DFT results

At the DFT (r2SCAN) level, the (001) intermetallic TiMo₂ surface (Fmmm) (19.7 Å film) shows an E_vac − EF of 4.79 eV.